Simulation summary

r2SCAN gives Sc2NiSn6 (space group Cmmm, orthorhombic) an elastic stiffness C11 of 144 GPa, an elastic stiffness C12 of 39.1 GPa, an elastic stiffness C13 of 61.0 GPa, an elastic stiffness C22 of 120 GPa, an elastic stiffness C23 of 38.6 GPa and an elastic stiffness C33 of 128 GPa. r²SCAN+rVV10 predicts that La2YCoBi (space group P4/mmm) has a lightness in the CIE L*a*b* color space of 73, a CIELAB red-green coordinate a* of 2, a CIELAB b* of 2 and a C*_ab of 3.